First-principles data

KMoAl2F6 (space group Fm-3m) / GGA-PBE / crystal density 2.671 g/cc / mean nearest-neighbor separation 2.333 Å / unit-cell edge length a 9.100 Å / mean Al-site bond distance (CN = 12) 3.225 Å
rock salt germanium(II) sulfide (space group Fm-3m) / r²SCAN / crystal density 4.447 g/cc / mean nearest-neighbor separation 2.694 Å / unit-cell edge length a 5.387 Å / mean S-site bond distance (CN = 6) 2.694 Å [expt.: GeS (amorphous): density 3.31 g/cm³ (freshly precipitated powder)]
VPd3 (space group Pm-3m) / GGA-PBE (remark: not the ground state) / crystal density 10.39 g/cc / mean nearest-neighbor separation 2.756 Å / unit-cell edge length a 3.897 Å / mean V-site bond distance (CN = 12) 2.756 Å
ordered In0.25Sc0.5Al0.25N (space group P3m1) / GGA-PBE / crystal density 4.296 g/cc / mean nearest-neighbor separation 2.037 Å / unit-cell edge length a 3.443 Å / c 10.83 Å / mean Sc-site bond distance (CN = 4) 2.090 Å
Li3In (space group Fm-3m), -3% uniaxial strain parallel to [110] / GGA-PBE / crystal density 3.098 g/cc / mean nearest-neighbor separation 2.850 Å / distance from indium to the closest atom in its first coordination shell 2.858 Å / first-shell In bond distance (max.) 2.884 Å / average lateral strain 1.096 %
RbAlSiO4 (space group P6_3) / r²SCAN / crystal density 3.204 g/cc / mean nearest-neighbor separation 1.843 Å / unit-cell edge length a 5.270 Å / c 8.814 Å / mean Rb-site bond distance (CN = 9) 3.062 Å [expt.: RbAlSiO4 (Pna21): density 3.14 g/cm³]
WSeO6 (space group P4mm) / GGA-PBE / crystal density 5.276 g/cc / mean nearest-neighbor separation 1.729 Å / unit-cell edge length a 5.079 Å / c 4.378 Å / mean Se-site bond distance (CN = 5) 1.751 Å
CrB (chromium monoboride) (space group Pnma) / GGA-PBEsol / crystal density 6.363 g/cc / mean nearest-neighbor separation 1.949 Å / unit-cell edge length a 5.453 Å / lattice constant b 2.896 Å / c 4.151 Å / mean Cr-site bond distance (CN = 7) 2.173 Å [expt.: CrB (Cmcm): density 6.14 g/cm³]
TaNb2C3 (space group I4/mmm) / GGA-PBE / crystal density 9.904 g/cc / mean nearest-neighbor separation 2.227 Å / unit-cell edge length a 3.168 Å / c 13.46 Å / mean C-site bond distance (CN = 6) 2.241 Å
PbCaTiSnO6 (space group F-43m) / GGA-PBEsol / crystal density 6.781 g/cc / mean nearest-neighbor separation 2.118 Å / unit-cell edge length a 7.934 Å / mean Ti-site bond distance (CN = 6) 1.933 Å
L12 AuCu3 (space group Pm-3m), +1.6% biaxial strain in the (001) plane / r²SCAN / crystal density 12.22 g/cc / mean nearest-neighbor separation 2.634 Å / distance from gold to the closest atom in its first coordination shell 2.634 Å / first-shell Au bond distance (max.) 2.685 Å / lattice strain Δd/d0 of the (001) planes -2.287 %
CeO2 (ceric oxide) (space group I4_1/amd) / GGA-PBEsol / crystal density 5.392 g/cc / c 11.66 Å [expt.: CeO2 (cubic, Fm-3m): density 7.3 g/cm³]
IrSeTe (space group Pmn2_1) / GGA-PBE / crystal density 9.899 g/cc / mean nearest-neighbor separation 2.582 Å / unit-cell edge length a 4.007 Å / lattice constant b 5.327 Å / c 6.267 Å / mean Ir-site bond distance (CN = 6) 2.610 Å
ordered InAs0.6Sb0.4 (space group C2) / GGA-PBE / crystal density 5.369 g/cc / mean nearest-neighbor separation 2.721 Å / unit-cell edge length a 14.21 Å / lattice constant b 6.372 Å / c 10.05 Å / conventional unit-cell parameter β 134.9 °
ordered AlAs0.5Sb0.5 (space group Cm), Cm configuration, 50% heteroatomic pairs / GGA-PBEsol / crystal density 3.995 g/cc / mean nearest-neighbor separation 2.518 Å / unit-cell edge length a 7.249 Å / lattice constant b 4.192 Å / c 7.268 Å / conventional unit-cell parameter β 109.4 °
ordered Mg0.5Hg0.5Se5 (space group C2/m) / PBE+D3(BJ) / crystal density 5.665 g/cc / mean nearest-neighbor separation 2.462 Å / unit-cell edge length a 10.00 Å / lattice constant b 7.995 Å / c 7.871 Å / conventional unit-cell parameter β 109.1 °
KLaTi2O6 (space group Amm2) / GGA-PBEsol / crystal density 5.207 g/cc / mean nearest-neighbor separation 2.076 Å / unit-cell edge length a 7.803 Å / lattice constant b 5.497 Å / c 5.498 Å / mean La-site bond distance (CN = 5) 2.625 Å
CrFeBSb (space group Pmn2_1) / GGA-PBE / crystal density 7.250 g/cc / mean nearest-neighbor separation 2.193 Å / unit-cell edge length a 3.106 Å / lattice constant b 6.508 Å / c 5.449 Å / mean Sb-site bond distance (CN = 9) 2.789 Å
Be3CoO4 (space group I-42m) / r²SCAN / crystal density 3.919 g/cc / mean nearest-neighbor separation 1.694 Å / unit-cell edge length a 4.027 Å / c 7.835 Å / mean Co-site bond distance (CN = 4) 1.921 Å
ordered In0.5Ga0.25Al0.25N (space group I-42m) / GGA-PBE / crystal density 5.898 g/cc / mean nearest-neighbor separation 1.996 Å
TaReMo2P4 (space group Pmm2) / GGA-PBE / crystal density 9.586 g/cc / mean nearest-neighbor separation 2.466 Å / unit-cell edge length a 3.198 Å / lattice constant b 3.255 Å / c 11.37 Å / mean Re-site bond distance (CN = 6) 2.473 Å
zinc blende copper monoxide / GGA-PBEsol / crystal density 5.980 g/cc / mean nearest-neighbor separation 1.929 Å / unit-cell edge length a 4.454 Å / mean Cu-site bond distance (CN = 4) 1.929 Å [expt.: CuO (monoclinic, C2/c): density 6.4 g/cm³ (298 K)]
RuCuAl (space group Fmmm) / GGA-PBEsol / crystal density 8.009 g/cc / mean nearest-neighbor separation 2.364 Å / unit-cell edge length a 4.634 Å / lattice constant b 7.652 Å / c 8.963 Å / average first-shell bond length around the Ru site 2.339 Å
ZnCd3S4 (space group Pm), P1 order with 42% unlike pairs / r²SCAN / crystal density 4.615 g/cc / mean nearest-neighbor separation 2.441 Å / unit-cell edge length a 6.653 Å / lattice constant b 4.056 Å / c 7.078 Å / conventional unit-cell parameter β 90.13 °